DFT results

compound	system	method	remark	NQCC C_Q for ¹⁷O [MHz]
non-crystalline InGaZnO4 formed by cooling at 270 kelvin per picosecond	O atom (bonded to 1 In and 2 Ga; 3.70 Å from the defect) at an O vacancy (charge +2; the missing O was bonded to 3 In; nearest metals In at 2.3 Å, In at 2.5 Å, In at 2.7 Å, In at 3.2 Å and Ga at 3.5 Å)	HSE06 on r²SCAN geometries	such values missed their lab check; a learned potential made the glass	5.43